Calculated properties

HSE06+D3 run on γ-GaSe, -0.8% uniaxial deformation along [11-20] (remark: without LO-TO splitting) finished: highest-frequency Γ mode without LO–TO splitting = 313 1/cm [lab value: unstrained GaSe (γ, R3m): highest zone-centre phonon 307.4 cm⁻¹ (single crystal, 298 K, A1 mode, Raman scattering)]
rVV10 run on ZrWSe4 (P2/m), on the lattice of ZrTiSe4 (remark: without LO-TO splitting) finished: highest-frequency Γ mode without LO–TO splitting = 241 1/cm
DFT-PBEsol run on CdInAlSe3Te (P1, #1), +3.6% [100] uniaxial strain, lateral dimensions fixed (remark: without LO-TO splitting) finished: highest-frequency Γ mode without LO–TO splitting = 343 1/cm
DFT-r2SCAN run on Au2SbAsS4 (P1, #1), biaxially strained by -3% in the (010) plane (remark: without LO-TO splitting) finished: highest-frequency Γ mode without LO–TO splitting = 412 1/cm